Simulation summary

gaseous Pt(acac), name: (acetylacetonato)platinum
functional: ωB97X-D3(BJ)
center-to-ligand Pt-O separation: 2.037 Å
angle subtended at Pt by two O atoms: 101 °

gaseous Pt(OH)2⁺, doublet, cation of: dihydroxoplatinum
functional: ωB97X-D3(BJ)
remark: a ground state's spin is unsure
center-to-ligand Pt-O separation: 1.792 Å
angle subtended at Pt by two O atoms: 144 °

gaseous Pt(acac)2, acac: acetylacetonato
functional: PBE0-D3(BJ)
r(Pt-O) between the central atom and the ligand: 1.976 Å
intrinsic atomic orbital charge on the central Pt: 0.84 e
Bader partial charge on the Pt centre: 1.01 e

gas-phase reaction Pt(CH2CHCH2)2 + HCOOH → Pt(CH2CHCH2)(HCOO) + CH3CHCH2
functional: ωB97X-D3(BJ)
length of the new platinum–oxygen bond in the first reaction product: 2.16 Å
Mayer's bond order for the new platinum-oxygen bond in the first-listed product: 0.79
Hirshfeld charge q(Pt) in the first product: 0.33 e
length of the newly formed H–C bond in the second product: 1.10 Å
Mayer bond order of the second product's new hydrogen–carbon bond: 0.96

gas-phase ligand exchange Pt(acac)2 + AlCl3 → Pt(acac)Cl + Al(acac)Cl2, acac: acetylacetonate
functional: ωB97X-D3(BJ)
Pt–O interatomic distance for the bond that reacts in the first reactant: 1.99 Å
Mayer bond order in reactant 1 of the Pt–O bond involved in the reaction: 1.21
Hirshfeld charge q_Pt in reactant 1: 0.34 e
length of the aluminum–chlorine bond that reacts in the second reactant: 2.07 Å
Mayer bond order of the second reactant's reacting aluminum–chlorine bond: 1.27
q(Al) (Hirshfeld, second reactant): 0.54 e

the gas-phase protolysis Pt(MeCp)(CH3)3 + CH3CH(CH3)OH → Pt(CH3CH(CH3)O)(MeCp)(CH3)2 + CH4
functional: ωB97X-D3(BJ)
length of the new platinum–oxygen bond in the first reaction product: 2.00 Å
Mayer's bond order for the new platinum-oxygen bond in the first-listed product: 0.72
Hirshfeld charge q(Pt) in the first product: 0.54 e
length of the newly formed H–C bond in the second product: 1.10 Å
Mayer bond order of the second product's new hydrogen–carbon bond: 1.00

product complex of the gas-phase silylation Pt(acac)2 + Si2H6 → Pt(SiH3)(acac) + SiH3OC(CH3)(CHC(CH3)(O)), singlet; acac: acetylacetonate
functional: ωB97X-D3(BJ)
length of the Pt–O bond that is cleaved in the reaction: 2.26 Å
Mayer bond order of the Pt–O bond broken in the reaction: 0.17
length of the silicon–silicon bond that breaks during the reaction: 3.42 Å
Mayer bond order of the breaking Si–Si bond: 0.04
Pt-Si bond distance (bond that forms during the reaction): 2.29 Å
Mayer bond order for the platinum–silicon bond established in the course of the reaction: 1.05

gaseous PtOF, name: fluorooxoplatinum
functional: ωB97X-D3(BJ)
remark: a ground state's spin is unsure
Pt–O interatomic distance: 1.743 Å
Pt–F interatomic distance: 1.902 Å
fluorine–platinum–oxygen angle: 180 °

gas-phase ligand exchange Pt(acac)2 + Si2H6 → PtH(acac) + CH3C(O)CHC(CH3)OSiH2SiH3, acac: acetylacetonate
functional: ωB97X-D3(BJ)
Pt–O interatomic distance for the bond that reacts in the first reactant: 1.99 Å
Mayer bond order in reactant 1 of the Pt–O bond involved in the reaction: 1.21
Hirshfeld charge q_Pt in reactant 1: 0.34 e
length of the silicon–hydrogen bond that reacts in the second reactant: 1.49 Å
Mayer bond order of the second reactant's reacting silicon–hydrogen bond: 0.95
second reactant's Hirshfeld charge on the reaction-site silicon atom: 0.2 e

gas-phase protolysis Pt(acac)2 + HI → Pt(acac)I + Hacac, Hacac: acetylacetone (enol), acac: acetylacetonate
functional: ωB97X-D3(BJ)
Pt–O interatomic distance for the bond that reacts in the first reactant: 1.99 Å
Mayer bond order in reactant 1 of the Pt–O bond involved in the reaction: 1.21
Hirshfeld charge q_Pt in reactant 1: 0.34 e
length of the hydrogen–iodine bond that reacts in the second reactant: 1.61 Å
Mayer bond order of the second reactant's reacting hydrogen–iodine bond: 0.99

transition state of the gas-phase protolysis Pt(acac)2 + HCl → Pt(acac)Cl + Hacac, singlet path; Hacac: acetylacetone (enol), acac: acetylacetonate
functional: ωB97X-D3(BJ)
interatomic distance R(Pt-O) of the cleaving bond: 2.00 Å
Pt-O Mayer bond order (breaking bond): 0.72
interatomic distance R(H-Cl) of the cleaving bond: 1.61 Å
H-Cl Mayer bond order (breaking bond): 0.46
incipient Pt–Cl bond distance: 2.76 Å
Mayer bond order of the incipient Pt···Cl bond: 0.35

gas-phase protolysis Pt(acac)2 + CH3OH → Pt(CH3O)(acac) + Hacac, Hacac: acetylacetone (enol), acac: acetylacetonate
functional: ωB97X-D3(BJ)
length of the new platinum–oxygen bond in the first reaction product: 1.91 Å
Mayer's bond order for the new platinum-oxygen bond in the first-listed product: 0.92
Hirshfeld charge q(Pt) in the first product: 0.39 e
length of the newly formed H–O bond in the second product: 1.01 Å
Mayer bond order of the second product's new hydrogen–oxygen bond: 0.86

oxygen atom transfer between PtCl2(CO) and N2O to give PtOCl2(CO) and N2 in the gas phase
functional: ωB97X-D3(BJ)
length of the new platinum–oxygen bond in the first reaction product: 1.81 Å
Mayer's bond order for the new platinum-oxygen bond in the first-listed product: 1.37
Hirshfeld charge q(Pt) in the first product: 0.46 e

gaseous PtO
functional: PBE0-D3(BJ)
d(Pt-O), central atom to ligand: 1.71 Å
IAO charge on the central Pt: 0.38 e
Bader atomic charge at the Pt centre: 0.45 e

gaseous Pt(OAc)⁺, singlet, cation of: (acetato)platinum
functional: ωB97X-D3(BJ)
center-to-ligand Pt-O separation: 1.959 Å
angle subtended at Pt by two O atoms: 66 °

gaseous PtOCl, name: chlorooxoplatinum
functional: ωB97X-D3(BJ)
remark: a ground state's spin is unsure
Pt–O interatomic distance: 1.714 Å
Pt–Cl interatomic distance: 2.171 Å
chlorine–platinum–oxygen angle: 148 °

oxygen atom transfer between Pt(CH3)2 and N2O to give PtO(CH3)2 and N2 in the gas phase
functional: ωB97X-D3(BJ)
length of the new platinum–oxygen bond in the first reaction product: 1.73 Å
Mayer's bond order for the new platinum-oxygen bond in the first-listed product: 1.66
Hirshfeld charge q(Pt) in the first product: 0.48 e

the gas-phase silylation Pt(acac)2 + Si2H6 → Pt(SiH3)(acac) + SiH3OC(CH3)(CHC(CH3)(O)), acac: acetylacetonate
functional: ωB97X-D3(BJ)
Pt–O interatomic distance for the bond that reacts in the first reactant: 1.99 Å
Mayer bond order in reactant 1 of the Pt–O bond involved in the reaction: 1.21
Hirshfeld charge q_Pt in reactant 1: 0.34 e
silicon-silicon internuclear separation in the reacting bond of the second reactant: 2.33 Å
Mayer bond order of the reacting Si–Si bond in the second reactant: 0.95
second reactant's Hirshfeld charge on the reaction-site silicon atom: 0.2 e